{"compound": "Zn4S3Te", "space_group": "R3m", "system": "substitutional Bi impurity at the Te site (site 2 of 2), 1/6 substitution", "method": "r²SCAN", "length of lattice vector a [Å]": 3.928, "unit-cell edge length c [Å]": 77.93, "average distance from the dopant site to its 4 nearest neighbors [Å]": 2.602, "relative change in volume per atom [%]": 0.082}
{"compound": "MgPt2Ni intermetallic", "space_group": "I4/mmm", "method": "r²SCAN", "length of lattice vector a [Å]": 3.951, "unit-cell edge length c [Å]": 7.299, "volumetric mass density [g cm⁻³]": 13.79, "mean distance to the closest neighbouring atom [Å]": 2.689, "shortest interatomic distance d_min [Å]": 2.689}
{"compound": "RuCo2CuAl4", "space_group": "C2/m", "system": "Ni substituting for Co, 1 in 8", "method": "r²SCAN", "length of lattice vector a [Å]": 5.575, "b-axis length [Å]": 5.574, "unit-cell edge length c [Å]": 6.880, "average distance from the dopant site to its 8 nearest neighbors [Å]": 2.477, "relative change in volume per atom [%]": 0.288}
{"compound": "Nb3Au2 intermetallic", "space_group": "I4/mmm", "system": "substitutional La impurity at the Nb site (next to 5 Au and 9 Nb), 1/15 substitution", "method": "r²SCAN", "length of lattice vector a [Å]": 3.441, "unit-cell edge length c [Å]": 15.44, "average distance from the dopant site to its 14 nearest neighbors [Å]": 3.160, "relative change in volume per atom [%]": 3.357}
{"compound": "CrPd5Te (chromium palladium telluride)", "space_group": "P4/mmm", "method": "r²SCAN", "remark": "not the ground state", "length of lattice vector a [Å]": 3.974, "unit-cell edge length c [Å]": 7.461}
{"compound": "Y2Pd5Cu5", "space_group": "Pmmm", "system": "Sr substituting for Y (18-fold site), 1 in 4", "method": "r²SCAN", "length of lattice vector a [Å]": 4.305, "b-axis length [Å]": 5.050, "unit-cell edge length c [Å]": 8.983, "average distance from the dopant site to its 18 nearest neighbors [Å]": 3.275, "relative change in volume per atom [%]": 1.444}
{"compound": "PdCu4Zn5 intermetallic", "system": "film, in (110) orientation,, roughly 8 angstroms thick", "method": "PBEsol", "length of lattice vector a [Å]": 4.170, "b-axis length [Å]": 14.49, "mean distance to the closest neighbouring atom [Å]": 2.528, "thickness between the outermost atoms [Å]": 6.935}
{"compound": "K4CdBr6 (potassium cadmium bromide)", "space_group": "R-3c", "method": "r²SCAN", "length of lattice vector a [Å]": 12.76, "unit-cell edge length c [Å]": 15.66}
{"compound": "BaIr2Sn2", "space_group": "Cmme", "method": "r²SCAN", "length of lattice vector a [Å]": 6.491, "b-axis length [Å]": 6.502, "unit-cell edge length c [Å]": 11.03}
{"compound": "Ca2Pt2In3Sn intermetallic", "space_group": "Cm", "method": "r²SCAN", "length of lattice vector a [Å]": 10.62, "b-axis length [Å]": 4.427, "unit-cell edge length c [Å]": 7.702}
{"compound": "Mg3AuZn2", "space_group": "P4/mmm", "system": "Cd substituting for Zn, 1 in 8", "method": "r²SCAN", "length of lattice vector a [Å]": 3.304, "unit-cell edge length c [Å]": 9.681, "average distance from the dopant site to its 14 nearest neighbors [Å]": 3.070, "relative change in volume per atom [%]": 1.705}
{"compound": "CaAuAl2 intermetallic", "space_group": "Cmcm", "system": "substitutional In impurity at the Al site, 1/16 substitution", "method": "r²SCAN", "length of lattice vector a [Å]": 4.354, "b-axis length [Å]": 10.47, "unit-cell edge length c [Å]": 7.120, "average distance from the dopant site to its 12 nearest neighbors [Å]": 3.120, "relative change in volume per atom [%]": 1.020}